Simulation summary

Calculations on a surface Zn atom (bonded to 3 O, and to C of the adsorbate; 1.1 Å below the adsorbate-free surface's top heavy atom) beside reacted GaMe3 (split into C2H6Ga (on O) and CH3 (on Zn)) on hydroxylated wurtzite ZnO(0001), with 5.6 bridging OH per nm² (coverage 0.92 per nm²) with r2SCAN ΔSCF on r2SCAN+rVV10 geometries (remark: its lab check passed, but had no case like this; the slab has an unscreened polarization field; the slab's own field lowers the top's lines by roughly 0.2 eV against the substrate's; other products may be lower) yield a Zn 2p3/2 core-level shift with respect to the substrate line of -0.29 eV and a Zn 2p3/2 initial-state shift vs. the substrate line of -0.07 eV.